Simulation summary

Q: What does PET-OMAD-S (machine-learned potential) give for Al2CS in R3m (remark: without LO-TO splitting)?
A: The highest Γ-point phonon frequency is 727 cm⁻¹.

Q: What does PBEsol give for orthorhombic CoNi$_{2}$Cu in Pmm2 (remark: without LO-TO splitting)?
A: The highest Γ-point phonon frequency is 290 cm⁻¹.

Q: What does PBEsol give for tetragonal Nb$_{2}$Cr$_{2}$CN in P4mm (remark: without LO-TO splitting)?
A: The highest Γ-point phonon frequency is 643 cm⁻¹.

Q: What does SevenNet-l3i5 (machine-learned potential) give for orthorhombic HfNbC$_{2}$ in Pmmn (remark: without LO-TO splitting)?
A: The highest Γ-point phonon frequency is 650 cm⁻¹.

Q: What does PBE give for orthorhombic TiIrO$_{4}$ in Cmmm (remark: without LO-TO splitting)?
A: The highest Γ-point phonon frequency is 743 cm⁻¹.

Task: estimate the LDA result for trigonal MgSn$_{2}$Br$_{6}$ in P-31m (remark: without LO-TO splitting).
Answer: highest Γ-point phonon frequency 220 cm⁻¹

Task: estimate the SevenNet-0 (machine-learned potential) result for orthorhombic SnSi$_{2}$Ge$_{3}$ in Imm2 (remark: without LO-TO splitting).
Answer: highest Γ-point phonon frequency 336 cm⁻¹

Q: What does PET-MAD-S 1.6 (machine-learned potential) give for Li2LuBiS4 in C2/m (remark: without LO-TO splitting)?
A: The highest Γ-point phonon frequency is 275 cm⁻¹.